Computed values

compound & space group & system & experimental value & theory & remark & electron affinity [eV] \\
\hline
SnBiSbS4 & - & neutral Bi-on-Sb antisite in a sheet, 28-atom cell & - & PBE+D3(BJ) & doubtful & 5.23 \\
dicalcium stannate(010) surface & Pbam, orthorhombic & 4.8 Å thick & - & PBE+D3(BJ) & - & 2.40 \\
Mg2PCl(11-20) surface & P-6m2, hexagonal & 11.2 Å thick & - & r²SCAN+rVV10 & - & 3.13 \\
delafossite CuRhO2(11-20) surface & - & 9.2 Å thick & - & r2SCAN & - & 4.45 \\
In2AlP3(010) surface & Imm2, orthorhombic & 12.2 Å thick & - & PBEsol & - & 4.09 \\
BAl2P2As(100) surface & Imm2, orthorhombic & 5.5 Å thick & - & SCAN & - & 5.18 \\
Be3HgS2Se2 & R3m & (11-20) surface, 7.3 Å film & - & PBEsol & - & 3.84 \\
magnesium telluride & - & (110)-oriented slab, thickness ≈ 12 Å & - & HSE06@PBE & - & 3.92 \\
karrooite (magnesium dititanate) & - & (001) surface plane, 15.2 Å thick & - & RPBE & - & 3.95 \\
ZnSiN2 & R3m & (11-20) surface, 4.6 Å film & - & HSE06@PBE & - & 4.26 \\
aluminium tantalate(110) surface & I41md, tetragonal & 9.2 Å thick & - & LAK & - & 4.62 \\
Ga3As2Sb(11-20) surface & P3m1, trigonal & 8.2 Å thick & - & PBEsol & - & 4.03 \\
Al3P2As & P3m1 & (11-20) surface, 7.8 Å film & - & HSE06 & - & 4.14 \\
wurtzite zinc(II) oxide(10-10) surface & - & 8.4 Å thick & electron affinity = 4.6 eV (single crystal, (10-10) face, sputtered and annealed, extrapolated to time zero after annealing, ARUPS) & HSE06@PBE & - & 4.64 \\
W4Te5Se3 & - & two-dimensional structure & - & PBEsol & doubtful & 3.43 \\
SrCaPBr(110) surface & P4/mmm, tetragonal & 12.3 Å thick & - & r2SCAN & - & 2.60 \\